Computed values

1. CoNiSi2 (P4mm), on the lattice of PtNiSi2: PBEsol density of states within about 0.2 eV of the Fermi level 0.557 states/eV per atom, mean Fermi velocity 3.009 10⁵ m/s
2. B1 tantalum monocarbide, +2.25% biaxial strain in the (110) plane: PBEsol density of states within about 0.2 eV of the Fermi level 0.320 states/eV per atom, mean Fermi velocity 9.283 10⁵ m/s, mean in-plane stress, positive in tension 14.15 GPa
3. Ca3Pb (Pm-3m): MS2 computed band gap 0.0 eV
4. ordered Ba0.75Ca0.25Cl2 (Pm-3m): PBE computed smallest direct gap 4.715 eV
5. SrCd2P2 (P-3m1): SevenNet-0 (machine-learned potential) volume 24 Å³/atom
6. Hf3W3Zn4 (Amm2): PBE volume 17 Å³/atom
7. iridium monosilicide (P213), -0.5% uniaxial strain along [001]: PBEsol density 13.86 g/cm³, mean distance to the nearest neighbour 2.460 Å, shortest distance from Si to its first shell of neighbours 2.460 Å, longest distance from Si to its first shell of neighbours 2.938 Å, mean transverse strain 0.176 %; vs measured: unstrained IrSi (MnP type, Pnma): density = 13.067 g/cm³ (X-ray density)
8. Ga2AlP2As (P3m1), on the lattice of In2AlP2As: PBE shear modulus (Hill average) 37.26 GPa, Young's modulus (Hill average) 80.85 GPa, elastic constant C11 86.50 GPa, elastic constant C12 8.99 GPa, elastic constant C13 3.37 GPa
9. NbMnFe4 (P-6m2): r²SCAN (remark: doubtful: it includes the strain energy of another functional's geometry) formation energy 0.0 eV/atom
10. γ-C2S (Pnma), -2% biaxial strain in the (100) plane: PBEsol hole mass (harmonic mean over directions) 3.362 m_e, energy relative to the unstrained cell 6.253 meV/atom, mean in-plane stress, positive in tension -3.492 GPa
11. FeMnAs (P42/nmc), on the lattice of LiMnAs: PBEsol net magnetic moment 0.9 μB/atom
12. MnGeS2 (C2/m), -1.5% biaxial strain in the (001) plane: LDA (VWN)+U net magnetic moment 0.0 μB/atom